Computed values

rubidium palladium oxide Rb3Pd2O4 (space group Cmcm, #63) / r²SCAN / total magnetic moment per atom: 0.11 μB per atom
Fr2Gd6N2Te7 (space group C2/m, #12) / r2SCAN+rVV10 / total magnetic moment per atom: 0.00 μB per atom
sodium iron hafnium sulfide NaFeHfS3 (space group P-1, #2) / r²SCAN / total magnetic moment per atom: 0.00 μB per atom
Ni5Se2Si (space group I4/mmm, #139) / r2SCAN+rVV10 / total magnetic moment per atom: 0.00 μB per atom
molybdenum chromium carbide Mo3Cr3C (space group Fd-3m, #227) / r²SCAN / total magnetic moment per atom: 0.13 μB per atom
rubidium scandium titanium bromide RbScTiBr6 (space group C2/c, #15) / r2SCAN+U+rVV10 / total magnetic moment per atom: 0.22 μB per atom
BaGd2Cl8 (space group C2/m) / r2SCAN+rVV10 / total magnetic moment per atom: 1.27 μB per atom
lead copper manganese chloride PbCuMn2Cl8 (space group Cmmm, #65) / r2SCAN+U+rVV10 / total magnetic moment per atom: 0.00 μB per atom
Fe2O12Se4Zn (space group Pc, #7) / r2SCAN+U / total magnetic moment per atom: 0.00 μB per atom
C12H12N10NiO4S2 (space group P-1, #2) / r2SCAN+rVV10 / total magnetic moment per atom: 0.05 μB per atom
K5(CN2)3 (space group Im-3m) / r²SCAN / total magnetic moment per atom: 0.07 μB per atom
CaSc2 intermetallic (space group P4/nmm, #129) / r²SCAN / total magnetic moment per atom: 0.13 μB per atom